When Pt14CuGa in Amm2 is calculated with DFT (r2SCAN), the resistivity times mean free path along worst axis is 16.7 ×10⁻¹⁶ Ω m².

When monoclinic C4H10Cu2I2N2 in C2/c, no. 15 is calculated with r²SCAN+rVV10, the electron density of states mass is 0.91 m_e, the effective density of conduction states at 300 K is 2.2e+19 per cm³, the distance to the next conduction band is 0.59 eV, the hole mass is 3.2 m_e, the hole density of states mass is 3.0 m_e and the effective density of valence states at 300 K is 1.3e+20 per cm³.

We ran r²SCAN+U on tetragonal Mg2MoO4 in P4_122, no. 91 and found that its electron density of states mass is 2.6 m_e, its effective density of conduction states at 300 K is 1.1e+20 per cm³, its distance to the next conduction band of its spin is 0.00 eV, its hole mass is 9.3 m_e, its hole density of states mass is 12 m_e and its effective density of valence states at 300 K is 1.1e+21 per cm³.

When monoclinic Mn3In2Cl8 in C2/m, no. 12 is calculated with r²SCAN+U+rVV10, the band centre from the valence band top (filled shells, Cl 3p) is -3.00 eV.

We ran DFT (r2SCAN) on orthorhombic MgTeO4 in Pnc2, no. 30 and found that its elastic constant (C44) is 152 GPa, its elastic constant (C55) is 72.7 GPa and its elastic constant (C66) is 93.4 GPa.

We ran DFT (r2SCAN) on triclinic Cu2ZnSnSeS3 in P1, no. 1 and found that its hole mass (at 44° from the normal to the ab plane) is 0.41 m_e, its hole mass (at 21° from b) is 0.97 m_e and its hole mass (at 14° from the normal to the bc plane) is 1.6 m_e.

We ran r²SCAN shifted to the HSE06 gap on cubic ordered Cd0.25Zn0.75Se in P-43m, no. 215 and found that its direct absorption at 589 nm is 0.52 per μm and its efficiency of an ideal solar cell 0.5 μm thick by direct absorption is 19.5 %.

We ran DFT (r2SCAN) on tetragonal La2HgGe2 in P4/mbm, no. 127 and found that its quadrupole coupling size (Ge) is 57.8 MHz and its highest NQR line (Ge) is 9.64 MHz.

We ran DFT (r2SCAN) on orthorhombic V5NiRh4 in Pmmm, no. 47 and found that its nearest neighbours (V–V) is 2.52 Å, its nearest neighbours (Ni–Rh) is 2.59 Å and its nearest neighbours (V–Rh) is 2.62 Å.

When orthorhombic VRu3Si in Cmcm, no. 63 is calculated with DFT (r2SCAN), the net moment is 0.00 μB per atom.

When hexagonal Sc4InSbN2 in P-6m2, no. 187 is calculated with DFT (r2SCAN), the nearest neighbours (Sc–N) is 2.23 Å, the nearest neighbours (Sc–Sb) is 3.02 Å and the nearest neighbours (Sc–In) is 3.13 Å.

We ran DFT (r2SCAN) on monoclinic NaEu3(SO4)4 in Pm, no. 6 and found that its mean Bader charge (Na) is 0.93 e, its mean Bader charge (Eu) is 1.94 e, its mean Bader charge (S) is 4.08 e and its mean Bader charge (O) is -1.44 e.

We ran DFT (r2SCAN) on tetragonal BaCa2La in P4/mmm, no. 123 and found that its plasma frequency is 1.40 eV, its rms Fermi velocity is 1.99 ×10⁵ m/s, its resistivity times mean free path is 53.4 ×10⁻¹⁶ Ω m², its lowest plasma frequency is 0.98 eV, its highest plasma frequency is 1.57 eV and its resistivity times mean free path along best axis is 43.4 ×10⁻¹⁶ Ω m².

We ran DFT (r2SCAN) on trigonal Ac3Ni2AlO9 in P-3m1, no. 164 and found that its Curie temperature is 394 K, its mean field temperature is 861 K, its Curie Weiss temperature is 861 K and its magnon bandwidth is 1040 meV.

We ran DFT (r2SCAN) on Sc4Pd15Sn in P4/mmm and found that its states at the Fermi level per eV per atom of its element (Sc 3d) is 0.31, its states at the Fermi level per eV per atom of its element (Pd 4d) is 0.40, its states at the Fermi level per eV per atom of its element (Sn 5s) is 0.023 and its states at the Fermi level per eV per atom of its element (Sn 5p) is 0.23.

Measurements on (NH4)2CrO4 (C2/m) find a refractive index of 1.716 (at 589 nm, least principal value). We ran r²SCAN+rVV10 shifted to the HSE06 gap on (NH4)2CrO4 in C2/m and found that its refractive index at long wavelengths is 1.83, its electronic permittivity is 3.34, its refractive index at 589 nm is 1.88, its birefringence at long wavelengths is 0.020, its birefringence at 589 nm is 0.021 and its Abbe number is 21.

We ran DFT (r2SCAN) on tetragonal TaVW4 in P4/mmm, no. 123 and found that its bulk modulus is 279 GPa.

When LaCu7Zn5 in Imm2 is calculated with DFT (r2SCAN), the unscreened plasma energy of free electrons is 4.84 eV, the least unscreened plasma energy over polarisations is 4.54 eV, the lowest plasmon is 12.28 eV, the plasmonic quality −ε1/ε2 at 633 nm is 1.1, the sunlight absorbed by an opaque piece is 27 % and the daylight through a 10 nm film is 31 %.

We ran DFT (r2SCAN) on cubic ScPtCuSn in F-43m, no. 216 and found that its electrons per atom (filled shells, Sn 5s) is 1.4, its band centre from the Fermi level (filled shells, Sn 5s) is -8.52 eV, its electrons per atom (filled shells, Sn 5p) is 3.2 and its band centre from the Fermi level (filled shells, Sn 5p) is -3.89 eV.

We ran DFT (r2SCAN) on Ag2ZnGa3 in C2/m and found that its reflectance (450 nm) is 81 %, its reflectance (550 nm) is 82 %, its reflectance (633 nm) is 82 % and its reflectance (650 nm) is 82 %.

We ran DFT (r2SCAN) on cubic Sc2Rh6P in Fm-3m, no. 225 and found that its energy of formation is -0.86 eV per atom.

When monoclinic Rb2Li2CeO4 in C2/m, no. 12 is calculated with DFT (r2SCAN), the calculated band gap is 2.60 eV.

We ran r²SCAN shifted to the HSE06 gap on monoclinic SrReN3 in C2/c, no. 15 and found that its onset of direct absorption at 1 per μm is 3.08 eV, its calculated onset above band gap is 0.07 eV, its onset of direct absorption at 10 per μm is 3.13 eV, its direct absorption at 589 nm is 0.00 per μm and its efficiency of an ideal solar cell 0.5 μm thick by direct absorption is 3.6 %.

We ran r²SCAN+U on GdNiB5O10 in P21/c and found that its elastic constant (C44) is 110 GPa, its elastic constant (C55) is 84.5 GPa, its elastic constant (C66) is 94.3 GPa, its elastic constant (C15) is 39.9 GPa, its elastic constant (C25) is 13.8 GPa and its elastic constant (C35) is -0.9 GPa.

When Y5Cu2Te2 in Cmce is calculated with r²SCAN+rVV10, the resistivity times mean free path along worst axis is 77.6 ×10⁻¹⁶ Ω m² and the spin polarisation of current is -29 %.

When triclinic Pb2(Se2)(SeH)2 in P1, no. 1 is calculated with r²SCAN+rVV10 shifted to the HSE06 gap, the refractive index at long wavelengths is 3.02, the electronic permittivity is 9.12, the refractive index at 589 nm is 3.67, the birefringence at long wavelengths is 0.432, the birefringence at 589 nm is 0.889 and the onset of direct absorption at 1 per μm is 1.47 eV.

When rhombohedral Lu2S3 in R-3c, no. 167 is calculated with DFT (r2SCAN), the mean electron mass is 0.99 electron masses.

When monoclinic GaV3O9 in C2/c, no. 15 is calculated with DFT (r2SCAN), the distance to the next valence band is 0.04 eV.

When orthorhombic RbCu2Br3 in Cmcm, no. 63 is calculated with r²SCAN+rVV10, the bulk over shear modulus is 2.27, the longitudinal sound speed is 2.64 km/s, the transverse sound speed is 1.39 km/s, the mean sound speed is 1.55 km/s, the Debye temperature is 154 K and the minimum lattice thermal conductivity is 0.33 W/(m K).

When monoclinic Sr2YAg5S6 in C2/m, no. 12 is calculated with DFT (r2SCAN), the elastic constant (C46) is 4.0 GPa.

We ran DFT (r2SCAN) on rhombohedral Ba3Rh2 in R-3, no. 148 and found that its mean Bader charge (Ba) is 0.97 e and its mean Bader charge (Rh) is -1.46 e.

We ran DFT (r2SCAN) on tetragonal Ti5Mn2Ga in I4/mmm, no. 139 and found that its electrons per atom (filled shells, Ti 3d) is 2.9, its band centre from the Fermi level (filled shells, Ti 3d) is -1.66 eV, its electrons per atom (filled shells, Mn 3d) is 6.0, its band centre from the Fermi level (filled shells, Mn 3d) is -1.59 eV, its electrons per atom (filled shells, Ga 4s) is 1.2 and its band centre from the Fermi level (filled shells, Ga 4s) is -6.87 eV.